First-principles data

Task: estimate the DD-PBE0 on HSE06 geometries result for a Se substitutional on O (Se_O) in monoclinic ZrO2 (charge +1, spin 1/2, on the O site with 3 Zr at a mean 2.09 Å, about C1 symmetry, nucleus: Zr with 6 O at 2.03 to 2.25 Å and 1 Se at 2.95 Å, 2.95 Å from the atom with the most spin) (remark: this charge is never the stable one; the isotropic part lacks core polarization).
Answer: ⁹¹Zr anisotropic hyperfine coupling constant b (A∥ = a + 2b) -2.85 MHz